Formula & Symmetry & Case & Functional & Remark & Result \\
\hline
Si (silicon) & - & Si interstitial, lowest-energy configuration for each charge state & HSE & a charge isn't stable at this strain & E$_{v}$-referenced 0/-1 charge-state transition energy at -2% biaxial strain in the (001) plane, most favourable orientation 0.934 eV; E$_{v}$-referenced 0/-1 charge-state transition energy at +2% biaxial strain in the (001) plane, most favourable orientation 0.915 eV; (0/-1) charge transition level above the VBM at +1% strain under uniaxial stress along [110], most favorable defect orientation 1.066 eV \\
SF$_{6}$ adsorbed on freestanding graphene & - & molecular adsorption, coverage 0.77 nm⁻² & rev-vdW-DF2//r2SCAN+rVV10 & not checked against measurements & ΔE$_{ads}$ (negative means binding) -0.20 eV \\
alpha-alumina & R$\bar{3}$c, #167 & substitutional As impurity at the O site, charge 0, spin 1/2, about C2 symmetry, nucleus: O with 4 Al at 1.80 to 2.17 Å, 2.82 Å from the atom with the most spin, mean of 2 alike & HSE & - & smallest-magnitude principal value of the ¹⁷O hyperfine tensor -6.15 MHz; ¹⁷O A-tensor eigenvalue of intermediate magnitude -6.39 MHz; ¹⁷O HFC principal value A$_{ii}$ (greatest in magnitude) -12.6 MHz; core-polarization contribution to the ¹⁷O isotropic hyperfine coupling constant 1.24 MHz \\
Ir(111) surface with a 1/4 ML (2×2) oxygen overlayer in fcc hollow sites & - & surface Ir atom (bonded to 9 Ir, and to F of the adsorbate; 1.2 Å below the adsorbate-free surface's top heavy atom) beside reacted CF2 (split into CF (on Ir and O) and F (on Ir)), θ = 0.98 nm⁻² & r2SCAN on r2SCAN+rVV10 geometries & other products may be lower & Bader charge on Ir in the ground state 0.31 e; QTAIM charge of Ir in the presence of the core hole, including the hole's charge 0.13 e \\
zinc-blende AlP & F-43m & interstitial N & DD-RSH-CAM & a lower state may be missing; this method missed its lab check & (0/-1) level relative to the valence band maximum 1.75 eV; (0/-1) level's depth below the conduction band minimum 0.74 eV \\
C diffusion along the Σ9 (114)[1-10] symmetric tilt grain boundary in bcc W & - & - & RPBE & the same calculation in r2SCAN missed its lab check & E$_{seg}$ relative to the most stable bulk W site (negative = bound) -2.89 eV \\
H interstitial near the interface between HfO$_{2}$/SiO$_{2}$ and Si$_{0.75}$Ge$_{0.25}$(001) strained to Si & - & 0.6 Å into the amorphous SiO2 from interface 4, the lower (001) face of Si0.75Ge0.25 against SiO2, bonded to 2 Si at charge +1, bonded to 1 Si at charge -1 & HSE & one site in one model; this method missed its lab check & A$_{iso}$(73Ge) of the atom with the highest spin population, q = 0 -110.5 MHz \\
clean Cu(111) surface & - & tetrakis(dimethylamido)hafnium adsorbed on a full inhibitor layer of pivalic acid (bound by tBuCOOH → C5H9O2* + ½ H2; 3.4 per nm²), lateral cell area: 1.48 nm² & optB88-vdW//r2SCAN+rVV10 & not checked against measurements & ΔE$_{ads}$ for the molecularly adsorbed state (negative = stable) -0.80 eV \\
LiNbO3-type lithium tantalate & - & substitutional Zn impurity at the Ta site & DD-RSH-CAM & - & (+3/+2) level relative to the valence band maximum 1.27 eV; (+3/+2) level's depth below the conduction band minimum 5.35 eV; (0/-3) level relative to the valence band maximum 2.55 eV; (0/-3) level's depth below the conduction band minimum 4.07 eV \\
the gas-phase dissociative ionization e⁻ + c-C3F6O → C2F3O⁺ (SMILES F[C]1OC1(F)F) (rearranged) + CF3 + 2 e⁻ & - & parent molecule: hexafluoropropylene oxide & CCSD(T)//ωB97X-D3(BJ) & - & thermochemical threshold at 0 K 12.11 eV \\
Ge(100) (2×1) reconstructed surface with every dimer atom capped by one H & - & reaction Ge2H6 → GeH2(GeH3)* + H*, surface cell area 1.28 nm², p = 10 Pa & transition-state theory on optB88-vdW//r2SCAN+rVV10 & r2SCAN+rVV10 missed its lab check on sticking probabilities; with estimated vibrations & common logarithm of the forward reaction rate coefficient (per second, from the adsorbed state) at 250 °C -2.4 \\
otherwise bare amorphous InGaZnO$_{4}$ slab carrying 6.0 adsorbed HCl per nm² & - & lateral cell area of 1.16 nm² & r2SCAN+rVV10 & a rebuilt layer, which a real surface needn't reach; from a provisional projection; one patch of a glass that a learned potential made & average ICOHP of uncleaved zinc–oxygen back bonds before the surface is modified (raised surface Zn with 3 added Cl attached) -1.99 eV; mean post-modification ICOHP of the unbroken back bonds to oxygen for a lifted surface zinc atom bonded to 3 of the added chlorine atoms -1.56 eV \\
HfO$_{2}$ (hafnium oxide) & Pca2$_{1}$, #29 & Hf vacancy, spin state with total moment 1 μB for defect charge -1 and 0 μB for defect charge -2 & r²SCAN & such values missed their lab check & emission FWHM at 0 K for electron capture in charge state -1 0.59 eV \\
AlN (aluminum nitride) & - & Ni interstitial, optimal growth conditions for doping, Ni at 0 eV on a chemical-potential scale where the pure element is 0 & r2SCAN with HSE06 band edges & a lower state may be missing; an unsure finite-size correction; not checked against measurements & formation energy at the VBM for charge state +3 0.95 eV; formation energy at the VBM for charge state +2 0.65 eV \\
a-SiO$_{2}$ (F coverage: 4.1 nm⁻²) & - & reaction F* + SiMe3(NMe2) → NMe2* + SiMe3F (SiMe3(NMe2) = (dimethylamino)trimethylsilane), surface cell area 1.45 nm², p = 10 Pa & transition-state theory on HSE06-D3(BJ)//r2SCAN+rVV10 & r2SCAN+rVV10 missed its lab check on sticking probabilities; one patch of a glass that a learned potential made; the slab has a lower form; with estimated vibrations & common logarithm of the forward reaction rate coefficient (per second, from the adsorbed state) at 250 °C -1.7 \\
AlN (wurtzite), Mg content 4.17% and Ta content 2.08% of cation sites & - & zero stress, one Al$_{45}$Mg$_{2}$TaN$_{48}$ special quasirandom structure (SQS) & HSE06 on r2SCAN+rVV10 geometries & this method missed its lab check & calculated bandgap energy (counting any defect levels) 4.35 eV \\
single gas-phase pair of neutral Cl and Bi atoms & - & lowest electronic state found, interaction energy divided by the bare nuclear Coulomb repulsion & scalar-relativistic r2SCAN & not checked against measurements; lacks spin-orbit coupling, which matters here & screening function Φ(R = 1 Å) 0.00872; screening function Φ(R = 1.1 Å) 0.00643; screening function Φ(R = 1.2 Å) 0.00474; screening function Φ(R = 1.3 Å) 0.00344; screening function Φ(R = 1.4 Å) 0.00245; screening function Φ(R = 1.5 Å) 0.00168 \\
a-InGaZnO (In:Ga:Zn = 1:1:4) & - & Zn atom (bonded to 4 O; 3.16 Å from the defect) at interstitial H (charge -1; as a hydroxyl; nearest metals Ga at 2.5 Å, Zn at 2.6 Å, Zn at 2.6 Å, In at 2.6 Å and Zn at 2.7 Å) & r²SCAN & not checked against measurements; a learned potential made the glass; it may ionize in a larger cell; metals trap two of the electrons, and in HSE06 such forms are almost never as stable as charge +1; without the cell's charged background, about 0.2 eV higher per unit of positive charge; with the core hole its sign may differ & Zn 1s XPS binding energy shift (initial-state approximation) referenced to the mean of all Zn sites in the defect-free film -0.37 eV; ΔE$_{B}$(Zn 1s, initial state) with respect to the same site in the defect-free cell 0.15 eV \\
Ni(tmeda)Cl$_{2}$* + AlI$_{3}$* → Ni(tmeda)Cl* + AlClI$_{3}$* on the Al/Ni-terminated NiAl(110) surface & - & tmeda: tetramethylethylenediamine & r2SCAN+rVV10//rev-vdW-DF2 & this method puts whole depositions too far uphill; an adsorbate has partly split & energy of reaction with all species adsorbed separately -1.30 eV \\
fluorinated In$_{2}$O$_{3}$(111) (bixbyite), 3.4 bridging F per nm², after replacing each of 0.6 O per nm² with 2 F & - & lateral cell area of 1.78 nm² & r2SCAN+rVV10 & - & avg. Bader partial charge, added F on 3 In -0.79 e; average F-In distance for added F with 3 bonded In neighbors 2.386 Å \\
ideal flat Si-terminated NiSi(001) surface in the MnP-type phase, free of adsorbates & - & as-cut spacing of 0.93 Å from the top layer to the (Si) layer below, primitive surface cell & r2SCAN + Boltzmann transport & this method missed its lab check on pure metals & non-specularity 1 − p of electron scattering (0 if specular) 0.219; Δρ·d per surface, thick-film limit, averaged over current directions 3.87 μΩ cm nm; resistivity increase due to surface scattering times film thickness, per surface, for thick films carrying current along [010] 6.01 μΩ cm nm; resistivity increase due to surface scattering times film thickness, per surface, for thick films carrying current along [100] 1.72 μΩ cm nm; surface diffuseness 1 − p of the unrelaxed structure (0 = fully specular) 0.223; resistivity increase due to surface scattering times film thickness, per surface, for thick films with specularity set to zero 17.67 μΩ cm nm \\
wurtzite Zn$_{0.67}$Mg$_{0.33}$O doped with 4.17% Sr on the cation sites & - & zero stress, one Zn$_{30}$Mg$_{16}$Sr$_{2}$O$_{48}$ special quasirandom structure (SQS) & r2SCAN+rVV10 & - & mean Zn charge state from Bader partitioning, positive for electron loss 1.27 e; mean Mg charge state from Bader partitioning, positive for electron loss 1.73 e; mean Sr charge state from Bader partitioning, positive for electron loss 1.53 e; mean O charge state from Bader partitioning, positive for electron loss -1.44 e \\
a-TiO$_{2}$ (4.1 OH/nm²) & - & HfCl4 adsorbed on a full inhibitor layer of (dimethylamino)trimethylsilane (bound by SiMe3(NMe2) + H* → SiC3H9* + C2H7N; 3.4 per nm²), lateral cell area: 1.46 nm² & HSE06-D3(BJ)//r2SCAN+rVV10 & not checked against measurements; it binds more strongly between the inhibitors; one patch of a glass that a learned potential made & ΔE$_{ads}$ for the molecularly adsorbed state (negative = stable) -0.57 eV \\
p(2×1)-O/Mo(110) (0.5 ML, threefold hollow) & - & C atom (in C5MoO5; bonded to O and Mo, and to Mo of the surface) of reacted Mo(CO)6 (split into C5MoO5 (on Mo and O) and CO (on Mo)), θ = 0.89 nm⁻² & r2SCAN+rVV10 & other products may be lower & r(C-O) 1.18 Å; r(C-Mo) 2.00 Å; d(C–Mo_surf) 2.46 Å; perpendicular height above the outermost heavy atom of the adsorbate-free substrate 1.1 Å \\